- copper (111) (clean starting surface, added hydrogen coverage 13.7 nm⁻²), recoil ejection of CuH from the surface, kick along the outward normal to the group CuH as a whole with ligands that it shared with its neighbours, which has 9 Cu-Cu, 2 Cu-H and 2 H-Cu bonds to the surface and whose Cu lies 0.79 Å below the highest atom, 0.66 nm² cell at 0 K, one trajectory after a recoil of 5.716 eV, the departing fragment being the kicked atoms with any ligands that hung on them, less any that have broken away: r2SCAN molecular dynamics magnetic moment within the departing fragment's atomic spheres (at 132.57 fs) 0.24 μB, magnetic moment within the departing fragment's atomic spheres (at 180.97 fs) 0.32 μB
- free-standing (001) slab of monoclinic (P21/c) ZrO₂ with 6 cation layers, 2×1 cell, bare, doped with 1 La for Zr and 1 F for O per 54 Å² cell, dopants in the outermost cation layer: LDA on r2SCAN+rVV10 geometries (remark: the same calculation in r2SCAN+rVV10 missed its lab check) segregation energy from the film's middle (negative if favorable) -1.542 eV per La
- diamond-cubic Ge (space group Fd-3m), interstitial Ti, at the measured lattice, charge +2, spin 1, about C3v symmetry, nucleus: Ti with 10 Ge at 2.57 to 2.93 Å, part of the defect and with the most spin: HSE06 hybrid DFT (remark: transition-metal guests' couplings missed their lab check; much of the isotropic part may be the PAW potential's error; the orbital term is left out, and may be large) principal ⁴⁷Ti hyperfine value (smallest in size) 19.2 MHz, principal ⁴⁷Ti hyperfine value (middle in size) 19.2 MHz, principal ⁴⁷Ti hyperfine value (largest in size) 27.6 MHz, core-polarization part of the isotropic ⁴⁷Ti hyperfine coupling 39.5 MHz
- reaction MoH2Cp2* → MoH2(Cp)* + (Cp)* on Mo(110) precovered with 4.6 NH per nm², 1.75 nm² cell: harmonic transition-state theory on r2SCAN+rVV10//rev-vdW-DF2 (remark: the same calculation in rev-vdW-DF2 missed its lab check on clean surfaces' barriers; an adsorbate's ring lies on the surface, and has nearly left its metal; may be too fast, as any rise to the separated fragments isn't counted) log10 of the forward rate constant in s⁻¹ (200 °C) 8.6, log10 of the forward rate constant in s⁻¹ (300 °C) 9.4, log10 of the forward rate constant in s⁻¹ (400 °C) 10.0
- gaseous CoCp(CO)(N2), name: carbonyl(cyclopentadienyl)(dinitrogen)cobalt: G0W0@ωB97X-D3(BJ)//ωB97X-D3(BJ) (remark: not checked against measurements; a ground state's spin is unsure) binding energy of occupied level 1 (counted from the highest, with levels of like energy grouped) 7.0 eV, binding energy of occupied level 2 (counted from the highest, with levels of like energy grouped) 7.3 eV, binding energy of occupied level 3 (counted from the highest, with levels of like energy grouped) 7.9 eV, binding energy of occupied level 4 (counted from the highest, with levels of like energy grouped) 9.1 eV, binding energy of occupied level 5 (counted from the highest, with levels of like energy grouped) 9.6 eV, binding energy of occupied level 6 (counted from the highest, with levels of like energy grouped) 9.6 eV
- elementary step HCOOH* ⟶ CHOH* + O* on an Ir(111) surface precovered with hexafluoroacetylacetonate at 1.9 nm⁻², 1.61 nm² cell, hfac: hexafluoroacetylacetonate: harmonic transition-state theory on r2SCAN+rVV10//rev-vdW-DF2 (remark: the same calculation in rev-vdW-DF2 missed its lab check on clean surfaces' barriers; any barrier to entering the layer is left out) log10 of the reaction probability per collision from the gas (300 °C, if the layer doesn't block it) -4.1
- one N2 molecule on free-standing graphene with a divacancy, at the transition state for passing through: RPBE-D3(0) on r2SCAN+rVV10 geometries (remark: bonds of the sheet break open; the gas bonds to the opening on its way, and may stay there; the molecule splits and forms again on the way; the molecule can also react with the sheet) size of the largest atomic moment that opposes the main one (in its PAW sphere) 0.38 μB, size of the largest atomic moment (in its PAW sphere) 0.39 μB
- precursor complex in the gas-phase ligand metathesis of ReCl₅ with Zn(C₂H₅)₂ giving Re(C₂H₅)Cl₄ and Zn(C₂H₅)Cl, triplet: r2SCAN-D4//ωB97X-D3(BJ) (remark: not checked against measurements; strong spin-orbit coupling is left out) enthalpy at 298 K relative to the separated reactants -25.0 kJ/mol